crystal; system; method; remark; mean ICOHP of the intact Si–O back bonds after modification, for surface Si bonded to 1 added Cl [eV]
initially clean, siloxane-terminated α-quartz SiO2(0001) with 2.8 O/nm² replaced by Cl (2 Cl per O); 1.44 nm² supercell; r2SCAN+rVV10; "a rebuilt layer, which a real surface needn't reach; from a provisional projection"; -8.75